Calculated properties

HSE06 predicts that ScAuAg (space group I4mm) has a heat of formation of -0.62 eV atom⁻¹.
PBEsol gives Ta2ReS4Se2 (space group P3m1) (remark: doubtful: it includes the strain energy of another functional's geometry) a heat of formation of -0.79 eV atom⁻¹.
In experiments on Na3P (Na3As type, P63/mmc), the formation enthalpy is -32 kcal/mol, or -0.347 eV/atom. MACE-MPA-0 (machine-learned potential) gives Na3P (space group Pm-3m) a heat of formation of -0.24 eV atom⁻¹.
r²SCAN predicts that Ta3CrAl2C2 (space group P3m1) has a heat of formation of -0.45 eV atom⁻¹.